## reaction cyclo[C(CH3)(O)CHCHCHCHCH]* → PhMe* + O* on Mo(110)
rev-vdW-DF2 results
remark: not checked against measurements
ΔE_rxn (species adsorbed separately): -1.78 eV

## dissociation of adsorbed CH3CHCH2 into adsorbed CH2CHCH2 and H on Ru(0001)
RPBE//rev-vdW-DF2 results
remark: not checked against measurements
ΔE_rxn (species adsorbed separately): -0.10 eV

## methylated amorphous SiO2 (a model of SiOCH), with 2.8 Si-CH3 and 1.4 OH per nm², carrying the product of O-H* + RuCp2 → O-Ru(C5H5)* + CpH, reaction Ru(C5H5)* + H2 → RuH* + CpH, surface cell area 1.45 nm²
rev-vdW-DF2//r2SCAN+rVV10 results
remark: not checked against measurements; one patch of a glass that a learned potential made; the slab may have a lower form
reaction energy from the separated reactants to the adsorbed products: -0.09 eV
overall reaction energy, separated reactants to separated products: 3.21 eV
desorption energy of the gaseous by-product: 3.29 eV